Computed values

Q: What does r2SCAN give for the (102) surface of CsV2OS2 (space group P4/mmm) (ending in half a plane of V over S)?
A: The surface energy γ is 0.80 J/m².